Simulation summary

- amorphous-phase InGaZnO4, Ga atom (bonded to 4 O; 3.55 Å from the defect) at an O vacancy holding one H (charge -1; as H on metal; the missing O was bonded to 2 Ga and 1 Zn; nearest metals Ga at 1.5 Å, Ga at 1.5 Å, Zn at 2.0 Å, Zn at 3.8 Å and In at 3.8 Å): LAK on r2SCAN geometries (remark: such values missed their lab check; a learned potential made the glass; metals trap two of the electrons, and in HSE06 such forms are almost never as stable as charge +1) ⁷¹Ga quadrupole coupling C_Q (eQV_zz/h) 11.3 MHz
- •Ga≡As3 defect near the HfO2/GaAs(110) interface, 1.0 Å into the GaAs from interface 1, the upper (110) face of GaAs against HfO2, total charge 0, reaction: Ga-H → bare Ga + H in a nearby bond: HSE06 + transition-state theory with a kT/h prefactor (remark: one path at one site in one model; the bonds that change differ from those named; not checked against measurements) order of magnitude, log10(k/s⁻¹), of the forward rate with zero-point vibrational energy correction at 125 °C -9.2, order of magnitude, log10(k/s⁻¹), of the forward rate with zero-point vibrational energy correction at 400 °C 0.0, log10 k_−1 (k_−1 in s⁻¹, reverse step, ZPE-corrected) at 125 °C 5.6, log10 k_−1 (k_−1 in s⁻¹, reverse step, ZPE-corrected) at 400 °C 8.8
- alpha-alumina (space group R-3c), Ni_i, q = +2, S = 1, approximate S6 symmetry: PBEsol on HSE06 geometries total aluminum spin population 0.01 electrons, total nickel spin population 1.45 electrons, total oxygen spin population 0.55 electrons
- polar Pca2₁ phase of HfO2 with 6.25 cat.% In and compensating vacancies on 1.56% of O sites, in-plane lattice fixed to the polar phase's (001) plane at +2% biaxial strain, most stable orientation of this phase, one Hf30In2O63 special quasirandom structure: DFT (LDA) (remark: not checked against measurements) ΔE vs. polar Pca21 film -13.4 meV per formula unit
- NH2 adlayer/Al-terminated D0₂₃-ZrAl3(110), in-plane cell area 1.47 nm²: rev-vdW-DF2 work function of the adsorbate-covered surface at 6.1 per nm² 2.36 eV
- a free-standing (101) film of 8 cation layers cut from polar orthorhombic (Pca21) ZrO2, polar axis c, with 3 × (O replaced by 2 F) on each face per 37 Å² cell: r2SCAN on r2SCAN+rVV10 geometries (remark: not checked against measurements; it may have no barrier to the lower form; only metastable) E_vac(P+ face) − E_vac(P− face) -1.28 eV
- reaction AlH3(N(CH3)3)* → AlH2(N(CH3)3)* + H* on Al-terminated RuAl(100) precovered with 5.6 Cl per nm², in-plane cell area 1.07 nm²: r2SCAN+rVV10//rev-vdW-DF2 (remark: the same calculation in rev-vdW-DF2 missed its lab check on clean surfaces' barriers; the search may have missed a lower arrangement of the layer; any barrier to entering the layer is left out) transition-state level on the energy profile, with the gas-phase reactant as zero -3.08 eV
- 4H-silicon carbide, Mg_Si–B_Si, 4H structure, complex on a Si k-site and a second Si k-site, net charge -2, spin state S = 1/2, approximate point group C1: DFT-HSE06 total boron spin population -0.01 electrons, total carbon spin population 0.90 electrons, total magnesium spin population 0.06 electrons, total silicon spin population 0.04 electrons
- wurtzite aluminum nitride, Zn_Al–S_N, charge +1, spin 1/2, about Cs symmetry, nucleus: Zn with 3 N at 1.91 to 2.14 Å and 1 S at 2.23 Å, part of the defect, 2.14 Å from the atom with the most spin: PBEsol on HSE06 geometries atomic spin population (Voronoi partitioning) 0.054 electrons
- gas-phase abstraction W((CH3)3CN)2(N(CH3)2)2 + OH → W(CH3C(CH2)(CH3)N)((CH3)3CN)(N(CH3)2)2 + H2O: PW6B95-D3(BJ)//ωB97X-D3(BJ) (remark: the same calculation in ωB97M-V missed its lab check on activation energies) enthalpy of activation at 298 K (doublet pathway, from separated reactants) -23.0 kJ/mol
- N_O point defect close to the interface of amorphous HfO2 on amorphous InGa3Zn2O8, at a depth of 1.5 Å in amorphous InGa3Zn2O8 from interface 1, with 2 Ga and 1 Hf nearest neighbors: TASK (remark: one site in one model; a nearby site is lower; a lower state of another sort isn't counted; includes a wider rearrangement of the stack; not converged with the cell's size; an unsure charge correction; the same calculation in HSE06 missed its lab check) U_eff = E(q+1) + E(q−1) − 2E(q) at q = +2 -1.60 eV
- hydroxylated bixbyite In2O3(111) slab carrying 3.4 bridge-bonded OH per nm², band of the antisymmetric Si-C stretch of CH3 bonded to Si (mixed with the rock of CH3 bonded to Si; one mode per cell) at the reacting site after the step O-H* + SiMe3(NMe2) → O-SiMe3* + HNMe2, in-plane cell area of 1.8 nm²: rev-vdW-DF2 (remark: such values missed their lab check in r2SCAN+rVV10; the product may have lower forms) harmonic frequency ω 668 cm-1